First-principles data

A (11-20) slab of Cu$_{7}$Ag$_{2}$ (P-31m) (slab thickness = 4.6 Å) was studied in HSE06, where its density of states within about 0.2 eV of the Fermi level equals 0.319 states/eV per atom.
ReRb$_{2}$I$_{6}$ (Fm-3m) was studied in HSE06 (remark: not the ground state), where its mean electron mass equals 1.05 m_e.
Within evGW@r²SCAN, Rh$_{2}$CdO$_{4}$ (I4$_{1}$/amd) is found to have a calculated widest gap near the Fermi level of 2.015 eV and a calculated gap between filled and empty levels of 2.015 eV.
Within BEEF-vdW, neutral B in an interstitial position ($\mathrm{B_{i}}$) in ZnFe$_{8}$ (I4/mmm) (calculated in a cell of 27 atoms) (remark: doubtful) is found to have a net spin moment of the cell of 52.49 μB.
N at the O position (NO) (site 4 of 4) in TaScO$_{4}$ (P2$_{1}$) (12.5% N-doped) was studied in r²SCAN (remark: doubtful: the result may have an error that comes from the set-up or the analysis), where its mean distance from the doped site to its 4 nearest neighbours equals 2.210 Å.
A (0001) slab of Mo$_{4}$Ti (R-3m) (slab thickness = 13.6 Å) was studied in r²SCAN, where its surface energy equals 2.97 J/m2.
A (110) slab of PdRuYLa (F-43m) (slab thickness = 7.4 Å) was studied in r²SCAN, where its surface energy equals 1.13 J/m2.
Within r²SCAN, Hf substituting for Sc in Ra2ScSbO6 (Fm-3m) (1 in 4) is found to have a lattice constant a of 8.369 Å, a mean distance from the doped site to its 6 nearest neighbours of 2.096 Å and a change in volume per atom of 1.635 %.
F at the O position ($\mathrm{F_{O}}$) (site 2 of 4) in VZrO$_{4}$ (C2/m) (6.25% F-doped) was studied in PBEsol, where its net spin moment of the cell equals 5 μB and its largest spin moment on one atom equals 1.382 μB.
Within r²SCAN, Ta at the Hf position (TaHf) in PdZrHfMg (P4mm) (1 out of 8) is found to have a density of states within about 0.4 eV of the Fermi level of 0.552 states/eV per atom.
Within PBEsol, AlGa$_{2}$AsS$_{3}$ (Cm) is found to have an energy of formation of -0.64 eV/atom.
Al substituting for Ga in LiGaSi (F-43m) (1 in 16) was studied in PBEsol, where its calculated gap between filled and empty levels equals 0.048 eV.
Within r²SCAN, a neutral Mn vacancy in Mg2MnSe3 (Cm) (30-atom cell) (remark: not the ground state) is found to have a net spin moment of the cell of 18 μB and a largest spin moment on one atom of 4.352 μB.
Se at the P position (SeP) (next to 3 Ca and 4 Zn) in Zn$_{2}$Ca$_{2}$P$_{3}$ (P-1) (1 out of 12) was studied in PBEsol, where its calculated widest gap near the Fermi level equals 0.273 eV and its calculated gap between filled and empty levels equals 0.000 eV.
The (101) surface of FeIn2S4 (I-42m) (4.9 Å film) was studied in r²SCAN, where its net moment equals 0.57 μB/atom.
Within SCAN+rVV10, FeCsI$_{3}$ (C2/m) is found to have a calculated band gap of 0.59 eV.